Computed values

compound  space group  system  functional  remark  result  measured
Ba5SbP2  Fmmm, no. 69  -  DFT-PBEsol  -  N(E) within ~0.4 eV of EF 0.612 states/eV per atom  -
Ti2WB2(100)  P4/mbm, no. 127  12.0 Å thick  TM  -  calculated energy band gap 0.00 eV  -
Cu7Au  P-6m2, no. 187  -  DFT-r2SCAN  -  ρ 10.78 g/cm3; mean NN distance 2.552 Å; lattice parameter a 5.202 Å; unit cell dimension c 4.218 Å; mean Cu–neighbor distance (12 nearest neighbors) 2.593 Å; mean Au–neighbor distance (12 nearest neighbors) 2.612 Å  -
ordered Ba0.25Sr0.75S(110)  P4/mmm, no. 123  9.1 Å thick  DFT-HSE06  -  mean NN distance 2.995 Å; height difference between the highest and lowest nuclei in the film 6.349 Å; shortest interatomic contact 2.934 Å  -
Pd14InSb  P4/mmm, no. 123  neutral antisite Sb on the Pd sublattice (site 2 of 5), supercell size: 32 atoms, reference: pure elements  PET-OMat-S (machine-learned potential)  -  energy of formation -1.59 eV  -
AgCu2(0001)  P3_112, no. 151  13.0 Å thick  AM05  -  N(E) within ~0.2 eV of EF 0.315 states/eV per atom  -
Mg5Zn4(100)  I4/mmm, no. 139  8.7 Å thick  DFT-r2SCAN  -  calculated energy band gap 0.00 eV  -
Zr3O  P6_322, no. 182  substitutional Se impurity at the O site, 1 out of 6  DFT (LDA)  -  N(E) within ~0.4 eV of EF 0.736 states/eV per atom  -
ilmenite-type zinc metatitanate  R-3, no. 148  substitutional Ni impurity at the Zn site, 1 out of 8  DFT-HSE06  -  calculated largest spacing between adjacent energy levels near the Fermi level 4.590 eV; calculated gap between the highest occupied and lowest unoccupied levels 4.590 eV; total magnetic moment per cell 2 Bohr magnetons; largest atomic spin magnetic moment 1.749 Bohr magnetons  undoped ZnTiO3 (R-3): band gap = 3.06 eV
MgLa2Y(100)  I-4m2, no. 119  7.4 Å thick  DFT-r2SCAN  -  mean NN distance 3.333 Å; height difference between the highest and lowest nuclei in the film 4.804 Å; shortest interatomic contact 3.189 Å  -
In4SSe2Te3  Cm  Br substituting for Te (site 1 of 3), 1 in 9  HSE06+D3(BJ)  -  N(E) within ~0.4 eV of EF 0.082 states/eV per atom  -
Ag4CuS2  R-3m, no. 166  -  DFT-r2SCAN  -  average volume per atom 18.3 Å^3/atom  -
ordered MgSe0.5Te0.5(11-20)  R3m, no. 160  10.9 Å thick  DFT (LDA)  -  calculated smallest direct gap 2.147 eV  -
OsBiSe(010)  P2_1/c, no. 14  6.4 Å thick  WC  doubtful: the gap is so narrow that the bands may be crossed or inverted  calculated energy band gap 0.14 eV  -
AuO  I41/a  N substituting for O, 1 in 16  r2SCAN+D3(BJ)-ATM  -  total magnetic moment per cell 1 Bohr magnetons; largest atomic spin magnetic moment 0.621 Bohr magnetons  -
Ru2BiO6(11-20)  P-31m, no. 162  5.2 Å thick  DFT-r2SCAN  -  surface energy σ 1.07 J/m^2  -